First-principles data

LAK on r2SCAN geometries gives an O atom (bonded to 2 In and 1 Zn; 3.53 Å from the defect) at an O vacancy (charge 0; the missing O was bonded to 2 In and 2 Zn; nearest metals In at 1.6 Å, Zn at 1.8 Å, Zn at 2.1 Å, In at 2.3 Å and Ga at 3.7 Å) in a-InGaZnO (In:Ga:Zn = 5:1:6) (remark: such values missed their lab check; a learned potential made the glass) a quadrupole coupling C_Q of ¹⁷O of 4.37 MHz. LAK on r2SCAN geometries predicts that an O atom (neighbours Zn at 2.07 Å (which has 4 O), In at 2.09 Å (4 O), In at 2.13 Å (5 O), In at 2.64 Å (5 O); 2.39 Å from the defect) at an O vacancy (charge +1; the missing O was bonded to 2 In and 1 Zn; nearest metals Zn at 1.7 Å, In at 1.8 Å, In at 2.3 Å, In at 3.3 Å and Zn at 3.6 Å) in amorphous In-Zn oxide (In:Zn = 1:2) (remark: not checked against measurements; a learned potential made the glass; this form is never the stable one in HSE06) has an isotropic ¹⁷O hyperfine coupling of -42.3 MHz, a principal ¹⁷O hyperfine value (smallest in size) of -32.9 MHz, a principal ¹⁷O hyperfine value (middle in size) of -33.4 MHz and a principal ¹⁷O hyperfine value (largest in size) of -60.5 MHz. rev-vdW-DF2 predicts that SiI<sub>3</sub>/t-WSi<sub>2</sub>(112) (Si-terminated) has a shortest bond from adsorbate Si to surface Si of 2.35 Å and a longest I-Si bond length within the adsorbate of 2.49 Å. r2SCAN+rVV10 with PBEsol's Born charges and ε∞ gives Ca-doped SrTiO<sub>3</sub> perovskite (4 Ca replacing Sr per 8 f.u.) (one quasi-random cell, stress-free, space group Pmm2, pseudocubic axes a ≤ b ≤ c, single domain at 0 K and fixed strain) (remark: this method missed its lab check; the perovskite cell's tilts and polarity may come from its cation order; the cell is polar, so this may be a frozen ferroelectric's response; omits the quantum motion that keeps real SrTiO3 non-polar) a permittivity between fields of ±1 MV/cm (along b) of 167, a polarization induced by 1 MV/cm (along b) of 14.70 μC/cm² and an energy density stored at 1 MV/cm (along b) of 6.21 J/cm³. scalar-relativistic MP2 predicts that the neon–nickel neutral-atom pair in isolation (lowest electronic state found, relative to the separate atoms) (remark: not checked against measurements; less sure, as one determinant describes the pair poorly) has an interaction energy (2 Å apart) of 0.493 eV. r2SCAN gives Al2O3 (R-3c) (corundum-type structure, in uniaxial strain normal to (10-10), lateral lattice held) a stiffness of the softest long-wavelength acoustic wave (at 12% tensile strain) of 3.3 GPa. r2SCAN+rVV10 predicts that wurtzite AlN co-doped with Mg (16.7% of cation sites) and Si (16.7% of cation sites) ((0001) film at +2% biaxial strain, one quasi-random Al32Mg8Si8N48 cell) has a mean Bader charge of Al of 2.50 e, a mean Bader charge of Mg of 1.70 e, a mean Bader charge of Si of 3.13 e and a mean Bader charge of N of -2.47 e. r2SCAN-D4/SMD//B3LYP-D4 with no outer waters predicts that the aqueous conversion of [MoO3(C2O4)]²⁻ (distorted trigonal bipyramidal, singlet, ligand bound by 2 carboxyl O) to [MoO2(C2O4)(OH)2]²⁻ (octahedral, singlet, ligand bound by 2 carboxyl O) (balanced by liquid water; ligand, in any protonation state: oxalate) (remark: not checked against measurements) has a standard Gibbs energy change at 25 °C of 12.8 kJ/mol. harmonic transition-state theory on RPBE//rev-vdW-DF2 predicts that the reaction Al(iPr-amd)(CH3)2* → Al(CH3)2* + iPr-amd* on Cu(111) (iPr-amd: N,N'-diisopropylacetamidinate) (remark: the reactant is unbound in this method, so this means little) has a log10 of the forward rate constant in s⁻¹ (200 °C) of -7.1, a log10 of the forward rate constant in s⁻¹ (300 °C) of -3.9 and a log10 of the forward rate constant in s⁻¹ (400 °C) of -1.6. B3LYP-D4/C-PCM predicts that the third transition state in the aqueous oxidation of the In-Sb bond of InCl2(H2O)-SbH2 (a cluster model of InSb) by H2O2 (3 further explicit waters, etchant at 1 mol/L, multistep oxidation; at this point: In-Sb breaks) (remark: the vibrations don't confirm a saddle) has a In-Sb distance (bond to the leaving group) of 3.690 Å and a magnitude of the imaginary frequency of 16 cm-1. DD-RSH-CAM predicts that interstitial Cu in 4H-silicon carbide (remark: a lower state may be missing; this method missed its lab check) has a highest stable charge of 1 e and a lowest stable charge of 0.00 e. RPBE//r2SCAN+rVV10 predicts that the etch step (*Si)2(*SiH)GeF + HF(g) → (*Si)2GeF2 + *SiH2 (HF breaking the Ge-Si dimer bond) on (100)-(2×1) Si<sub>0.5</sub>Ge<sub>0.5</sub> with one H on each dimer atom (at a site where one Ge atom starts bonded to F at 1.76, Si at 2.40, Si at 2.41, Si at 2.45 Å, 1.22 nm² cell) (remark: r2SCAN+rVV10 missed its lab check on barriers; one random arrangement of the alloy) has an activation barrier (from the adsorbed state) of 1.54 eV, a transition-state energy (relative to the separated reactants) of 1.37 eV and a reverse barrier of 1.60 eV. one-shot HSE06 on r2SCAN+rVV10 orbitals and geometries gives a free-standing (100) slab of antipolar orthorhombic (Pbca) HfO<sub>2</sub> with 6 cation layers (indexed on a 10.0 × 5.2 × 5.0 Å cell, with 1 HCl taken up on each face per 26 Å² cell) (remark: not checked against measurements; sensitive to the arrangement of H) a change in ionisation energy from the bare film (from the bulk band edge, mean of both faces) of 0.67 eV. r2SCAN gives an In atom (bonded to 5 O; 3.33 Å from the defect) (the higher in coupling of 2 such) at an O vacancy holding one H (charge -1; as H on metal; the missing O was bonded to 2 In, 1 Ga and 1 Zn; nearest metals In at 2.0 Å, Zn at 2.0 Å, Ga at 2.5 Å, In at 2.6 Å and Zn at 3.1 Å) in a-InGaZnO (In:Ga:Zn = 1:3:6) (remark: such values missed their lab check, which had only other elements; a learned potential made the glass; the structure isn't a minimum in HSE06; metals trap two of the electrons, and in HSE06 such forms are almost never as stable as charge +1; includes a lasting rearrangement of the glass) a quadrupole coupling C_Q of ¹¹⁵In of 229 MHz and a field-gradient asymmetry η of 0.47. non-spin-polarized r2SCAN+rVV10//rev-vdW-DF2 in VASP gives the reaction CH3N* → CH3* + N* on C49-TiSi2(021) (remark: the same calculation in rev-vdW-DF2 missed its lab check; these minima needn't be the lowest) a forward barrier from the local minimum just before the transition state of 1.427 eV and a reverse barrier from the local minimum just after the transition state of 2.342 eV. transition-state theory on ωB97M-V//r2SCAN+rVV10 predicts that HfCl4 adsorbed on (101)-oriented α-cristobalite SiO<sub>2</sub> with surface Si–H species at an areal density of 4.9 nm⁻² (1.63 nm² cell) (remark: not checked against measurements) has a log10 of the rate constant of molecular desorption in s⁻¹ (150 °C) of 12.2 and a log10 of the rate constant of molecular desorption in s⁻¹ (250 °C) of 13.0.